We ran RPBE on paired Pt and Al vacancies in trigonal Pt2Al3 [P-3m1] (remark: the same calculation in r2SCAN missed its lab check on diffusion in compounds) and found that its defect formation energy (effective), E_f^eff, for the on-stoichiometry crystal at 300 °C is 2.46 eV. We ran RPBE on the silicon vacancy on the Si/Ta-terminated (110) face of Ta2Si in the CuAl2 structure (most stable termination, unreconstructed) (remark: not checked against measurements; its lowest form is Ta vacancy plus Ta on Si's site; this ideal face wouldn't be stable in equilibrium) and found that its effective formation energy at 300 °C relative to the stoichiometric bulk crystal is 1.33 eV. When paired Co and Si vacancies in cubic cobalt disilicide (CoSi2) [Fm-3m] is calculated with RPBE (remark: the same calculation in r2SCAN missed its lab check on diffusion in compounds), the defect formation energy (effective), E_f^eff, for the on-stoichiometry crystal at 300 °C is 2.66 eV. We ran RPBE on the Si vacancy on Ni/Si-terminated fluorite NiSi2(110) (unreconstructed) (remark: not checked against measurements; which defect holds an off-stoichiometry is unsure; this ideal face wouldn't be stable in equilibrium) and found that its effective formation energy at 300 °C relative to the stoichiometric bulk crystal is 0.88 eV. When the Os vacancy on Al-terminated CsCl-type OsAl(100) (ideal cut, lowest-energy termination) is calculated with RPBE (remark: not checked against measurements; uses lower magnetic states in which it wasn't relaxed), the effective formation energy at 300 °C relative to the stoichiometric bulk crystal is 0.86 eV. When the aluminum adatom on a (100)-oriented, Al-terminated surface of CsCl-structure RhAl (most stable termination, unreconstructed) is calculated with RPBE (remark: not checked against measurements; uses lower magnetic states in which it wasn't relaxed; this ideal face wouldn't be stable in equilibrium), the effective formation energy at 300 °C relative to the stoichiometric bulk crystal is 0.15 eV. We ran DFT (PBEsol) on the Ti adatom on the mixed Si/Ti-terminated TiSi(101) surface (FeB structure) (most stable termination, unreconstructed) (remark: not checked against measurements; uses lower magnetic states in which it wasn't relaxed) and found that its effective formation energy at 300 °C relative to the stoichiometric bulk crystal is 0.62 eV. We ran r2SCAN meta-GGA on the aluminum vacancy on the aluminum/copper-terminated (001) face of CuAl in the C2/m structure (ideally cleaved surface, lowest-energy termination, cell angle β = 125°) (remark: not checked against measurements; its lowest form is Cu vacancy plus Cu on Al's site) and found that its effective formation energy at 300 °C relative to the stoichiometric bulk crystal is 0.94 eV. When a single Si vacancy at the Si-terminated (10-11) surface of C40 TaSi2 (lowest-energy surface reconstruction found within the (1×1) cell) is calculated with r2SCAN meta-GGA (remark: not checked against measurements; its lowest form is 2 × Si vacancy plus Si adatom), the effective formation energy at 300 °C relative to the stoichiometric bulk crystal is 0.35 eV. When the Cu adatom on Al/Cu-terminated D513 Cu2Al3(10-10) (most stable termination, unreconstructed) is calculated with r2SCAN meta-GGA (remark: not checked against measurements; its lowest form is Cu on Al's site plus Al adatom; a lower form of the defect may exist; this ideal face wouldn't be stable in equilibrium), the effective formation energy at 300 °C relative to the stoichiometric bulk crystal is 0.40 eV. When the Al vacancy on Al/Ni-terminated D513 Ni2Al3(01-11) (ideal cut, lowest-energy termination) is calculated with RPBE (remark: not checked against measurements; its lowest form is Ni vacancy plus Ni on Al's site; a lower form of the defect may exist; this ideal face wouldn't be stable in equilibrium), the effective formation energy at 300 °C relative to the stoichiometric bulk crystal is 1.36 eV. When the Ta adatom on Al/Ta-terminated D022 Al3Ta(112) (unreconstructed) is calculated with DFT (PBEsol) (remark: not checked against measurements; its lowest form is Ta on Al's site plus Al adatom), the effective formation energy at 300 °C relative to the stoichiometric bulk crystal is 1.71 eV. We ran RPBE on a single Si vacancy at the Si-terminated (010) surface of C49 TiSi2 (most stable termination, unreconstructed) (remark: not checked against measurements; this ideal face wouldn't be stable in equilibrium) and found that its effective formation energy at 300 °C relative to the stoichiometric bulk crystal is 0.32 eV. When the silicon vacancy defect on the (110)-oriented surface of CrB-type YSi terminated by Si atoms (most stable termination, unreconstructed) is calculated with RPBE (remark: not checked against measurements; uses lower magnetic states in which it wasn't relaxed; this ideal face wouldn't be stable in equilibrium), the effective formation energy at 300 °C relative to the stoichiometric bulk crystal is 0.31 eV. When the Li adatom on Li-terminated L12 Al3Li(100) (top atoms shifted to the lowest form found in the cut's own cell) is calculated with DFT (PBEsol) (remark: not checked against measurements; this form of the face wouldn't be stable in equilibrium), the effective formation energy at 300 °C relative to the stoichiometric bulk crystal is 0.18 eV. When the Al vacancy on Al/Y-terminated D019 Al3Y(0001) (unreconstructed) is calculated with RPBE (remark: not checked against measurements; this ideal face wouldn't be stable in equilibrium), the effective formation energy at 300 °C relative to the stoichiometric bulk crystal is 0.42 eV.